Simulation summary

compound, space group, system, method, remark, result
cubic Y₂O₃, "Ia-3, no. 206", B substitutional on O, DD-RSH-CAM, -, "nearest-neighbour distance dNN of B (neighbour: Y), charge -2 2.30 Å; off-center distance of the B dopant, charge state -2 0.34 Å; nearest-neighbour distance dNN of B (neighbour: Y), charge -3 2.29 Å; off-center distance of the B dopant, charge state -3 0.43 Å"
monoclinic HfO₂, -, "Fe substitutional on Hf, charge +1, spin 5/2, about C1 symmetry, nucleus: O with 1 Fe at 1.87 Å and 2 Hf at 2.09 to 2.10 Å, 1.87 Å from the atom with the most spin", DD-PBE0 on HSE06 geometries, -, "¹⁷O isotropic hyperfine coupling constant -3.05 MHz; oxygen-17 anisotropic hyperfine constant b, defined by A∥ = a + 2b 3.71 MHz; oxygen-17 quadrupole coupling constant (QCC) -5.63 MHz; atomic spin population (Voronoi partitioning) -0.005 electrons"
fragmentation of gas-phase Mn(OH)(CO)₃⁺ to CO⁺ and neutral Mn(OH)(CO)₂, -, -, ωB97M-V//ωB97X-D3(BJ), not checked against measurements; far from the other functionals; a ground state's spin is unsure, reaction energy for dissociation at 0 K 8.39 eV
amorphous InGaZnO_x (In/Ga/Zn molar ratio 1/3/6), -, "O atom (neighbours Zn at 1.91 Å (which has 3 O), Zn at 1.96 Å (5 O), In at 2.08 Å (4 O); 2.77 Å from the defect) at an O vacancy (charge 0; the missing O was bonded to 1 In, 1 Ga and 2 Zn; nearest metals Ga at 1.7 Å, Zn at 1.7 Å, Zn at 1.9 Å, In at 2.8 Å and Ga at 3.5 Å)", LAK with a full core hole on r2SCAN geometries, such values missed their lab check; a learned potential made the glass, O K-edge XAS onset shift vs. the same atom in the defect-free structure -0.38 eV; O K-edge absorption centroid shift relative to the same atom without the defect 0.26 eV
tetragonal (P42/nmc) HfO2 with Sc on 12.5% of the cation sites and compensating vacancies on 3.12% of the O sites, -, "clamped to the polar phase's (111) plane at +2% biaxial strain, in its own lowest orientation, one quasi-random Hf28Sc4O62 cell", r²SCAN, "not checked against measurements; the tetragonal cell is distorted, and is tetragonal only on average", smallest pseudocubic lattice constant 5.072 Å; median of the three pseudocubic lattice parameters 5.109 Å; pseudocubic long-axis length 5.192 Å
"Si2H6 adsorbed on bare Ge(100), with buckled dimers (p(2×2))", -, "coverage 0.78 per nm², intact", r2SCAN+rVV10, "at best metastable, as a reacted form is lower in r2SCAN+rVV10", "energy cost of deforming the surface to its adsorbed geometry 0.03 eV; energy cost of distorting the adsorbate from its free geometry to its adsorbed geometry 0.05 eV; interaction energy (E_int) of the distorted fragments, adsorbate and surface -0.63 eV; E_ads,nl (nonlocal dispersion part of the adsorption energy) -0.28 eV"
"methylated amorphous SiO2 (a model of SiOCH), with 2.8 Si-CH3 and 1.4 OH per nm²", -, "reaction [C2H3O2]* + Ru(acac)3 → acac* + [C2H3O2]Ru(acac)2 (Ru(acac)3 = tris(acetylacetonato)ruthenium) at a full inhibitor layer of acetic acid (bound by AcOH + OH* → C2H3O2* + H2O; 0.7 per nm²), 1.45 nm² cell", r2SCAN+rVV10, an unconfirmed saddle; one patch of a glass that a learned potential made; the slab may have a lower form, "TS Ru–O distance (reacting, shortest of 3) 2.02 Å; largest of 3 reacting Ru–O interatomic distances at the saddle point 3.05 Å; shorter of the two reacting O-Si distances at the TS 1.94 Å; longer reacting O-Si distance at the transition state 1.95 Å"
TiSi₂, "Fddd, no. 70", "V_TiV_Si, cell axes in order of increasing length a, b, c", GGA-PBEsol, the same calculation in r2SCAN missed its lab check on diffusion in compounds; a lower path may exist, "a-axis diffusion barrier 1.47 eV; activation energy for diffusion along a (formation + migration), stoichiometric crystal at 300 °C 6.19 eV; migration energy along the b axis 1.47 eV; total diffusion barrier along the b axis including defect formation, at stoichiometry and 300 °C 6.19 eV; c-axis migration barrier 1.47 eV; Q∥c (formation plus migration), stoichiometric crystal at 300 °C 6.19 eV"
antipolar orthorhombic (Pbca) ZrO2 with Y on 6.25% of the cation sites and compensating vacancies on 1.56% of the O sites, -, "clamped to the polar phase's (001) plane at 0% biaxial strain, in its own lowest orientation, one quasi-random Zr30Y2O63 cell", r²SCAN, not checked against measurements, computed bandgap (counting any defect levels) 3.91 eV
HF₂⁻-induced Si–O scission of Si(NHSiH₃)(OSiH₃)(OH)-OSiH₃ (SiON cluster model) in water, -, "3 extra explicit H2O, [etchant] = 1 M, associative pathway", PBE0-D3(BJ)/SMD//B3LYP-D4, this method missed its lab check; the change with temperature is unreliable, "log₁₀(k_TST/s⁻¹) per bond (80 °C, [etchant] = 1 M) 3.7"
gaseous GaMe2(NSi2H6), -, name: (disilylamido)dimethylgallium, ωB97X-D3(BJ), -, Hirshfeld charge on Ga 0.56 e; Hirshfeld fragment charge per coordinated methyl group -0.13 e; Hirshfeld charge on the disilylamido ligand -0.30 e
wurtzite GaN, "P6₃mc, no. 186", "vacancy-Sc pair (v_N–Sc_Ga), net magnetization 0 μB (q = +3), 1 μB (q = +2), metastable geometry for q = +2", HISS, "the pair isn't bound at some charges; one vibration describes it poorly; such barriers missed their lab check, and real ones can be far lower", "Marcus-theory energy barrier to electron capture, initial charge +3 0.94 eV; classical activation energy for hole capture at charge +2, from the CC diagram 0.02 eV; Marcus barrier for valence-band hole capture by the +2 charge state 0.01 eV"
gas-phase reaction Ba(dmap)2 → Ba(dmap) + dmap, -, dmap: 1-dimethylamino-2-propoxo, a collision-limit estimate on PBE0-D3(BJ), not checked against measurements, log₁₀ of the upper-bound high-pressure-limit rate coefficient in s⁻¹ at 200 °C -23.5; log₁₀ of the upper-bound high-pressure-limit rate coefficient in s⁻¹ at 300 °C -15.6; log₁₀ of the upper-bound high-pressure-limit rate coefficient in s⁻¹ at 400 °C -10.1
RuSi, "Pm-3m, no. 221", Ru self-interstitial, GGA-PBEsol, not checked against measurements, effective formation energy at 300 °C and exact stoichiometry 8.11 eV
dissociation of cyclo[CH(SiH₂)CHCHCHCH]* into cyclo[CH(SiH)CHCHCHCH]* and H* on the Si-terminated PtSi(011) surface (axes b < a < c), -, -, harmonic transition-state theory on optB88-vdW//rev-vdW-DF2, "the same calculation in rev-vdW-DF2 missed its lab check on barriers; the barrier may be too low, as DFT didn't follow the whole path", "decadic logarithm of the forward rate coefficient in s⁻¹ at 200 °C 5.3; decadic logarithm of the forward rate coefficient in s⁻¹ at 300 °C 6.7; decadic logarithm of the forward rate coefficient in s⁻¹ at 400 °C 7.6; common logarithm of the rate constant of the back reaction in s⁻¹ per site, at 300 °C and unit coverages 5.0"
methylated silica glass (SiCOH) with three Si atoms for every two methyl groups (simulation cell Si₂₇C₁₈O₄₅H₅₄), -, "one Cl2 molecule, most stable location in one simulation box, center-to-nearest-atom distance in undisturbed glass: 2.41 Å, shortest contact: Cl···H 2.86 Å", rev-vdW-DF2 on r2SCAN+rVV10 geometries, "not checked against measurements; the glass is a bond-switching model; for the intact gas, which may also react with the glass", "solution energy E_sol (gas-phase reference, negative = bound) -0.40 eV"
substitutional nitrogen impurity (N_O) in amorphous In-Ga-Zn-O of composition In:Ga:Zn = 5:1:6, -, "q = 0, d(N–Zn) = 1.89, 1.92 Å, d(N–In) = 2.12 Å", r²SCAN, a learned potential made the glass, Bader charge on that N atom -1.12 e
"(0001) face of hexagonal-phase La₂O₃ after hydroxylation, with OH at an areal density of 10.0 nm⁻²", -, "surface O atom (bonded to 4 La; 3.4 Å below the adsorbate-free surface's top heavy atom) beside the adsorbed product of the step O-H* + MoO2Cl2 → O-MoO2Cl* + HCl, coverage = 0.83/nm2", r2SCAN ΔSCF on r2SCAN+rVV10 geometries, "its lab check passed, but had no case like this; one of several forms of this termination; the surface is metastable, as it has a lower form; the substrate's O line converged slowly; the product may have lower forms", initial-state contribution to the O 1s core-level shift relative to the substrate peak -0.36 eV
ZnGaInO₄, "P2/m, no. 10", "Ga antisite on the Zn site, ordered cation sublattice, most stable configuration taken separately for each charge state", r²SCAN, not checked against measurements, "minimum principal component of the elastic dipole tensor, charge state +1, Fermi level at the valence band maximum (positive for expansion) -2.4 eV; intermediate principal value of the elastic dipole tensor (positive = expansive) for charge state +1, Fermi level at the VBM -1.5 eV; elastic dipole tensor, max. principal value (q = +1, EF at VBM, > 0 for expansion) 3.7 eV"
"one Fe atom on free-standing single-layer h-BN with a tetravacancy (one N and its three neighbours) having 6 H-terminated rim atoms, one H each", -, -, RPBE on r2SCAN+rVV10 geometries, the same calculation in r2SCAN+rVV10 missed its lab check, "adsorption energy at the most stable site, relative to the isolated atom (positive = bound) -0.10 eV; transition-state energy for penetration relative to the free atom 0.82 eV; energy relative to an adatom on the pristine sheet at its deepest site -0.05 eV; relative energy of the pass-through transition state (zero: adatom on pristine sheet) 0.68 eV"
zinc blende AlP, "F-43m, no. 216", Ru interstitial, r²SCAN, -, "nearest-neighbour distance dNN of Ru (neighbour: Al), charge +2 2.51 Å; nearest-neighbour distance dNN of Ru (neighbour: Al), charge +1 2.48 Å; nearest-neighbour distance dNN of Ru (neighbour: Al), charge 0 2.46 Å"
L10 CdPd, -, -, r2SCAN + Boltzmann transport, this method missed its lab check, "electrical resistivity due to phonon scattering at 673 K, current along a 10.1 μΩ-cm; phonon-limited electrical resistivity along c at 673 K 5.20 μΩ-cm; directionally averaged electron-phonon resistivity at 673 K 7.68 μΩ-cm"
amorphous WO3 with 4.1 OH per nm² (a model of tungsten's native oxide), -, "reaction O-H* + MoO2Cl2 → O-MoO2Cl* + HCl at a full inhibitor layer of ethanol (bound by EtOH + OH* → C2H5O* + H2O; 3.4 per nm²), less one molecule per cell,, 1.46 nm² cell", HSE06-D3(BJ)//r2SCAN+rVV10, not checked against measurements; one patch of a glass that a learned potential made, "final-state energy with products adsorbed, relative to reactants at infinite separation -0.54 eV; ΔE_rxn (separated reactants → separated products) -0.07 eV"
gaseous Si(CF3)Cl3, -, name: trichloro(trifluoromethyl)silane, CCSD(T)//ωB97X-D3(BJ), not checked against measurements, IE_v 12.25 eV; adiabatic ionisation potential (AIP) 11.00 eV; E(neutral) − E(anion) at the anion's equilibrium geometry 2.90 eV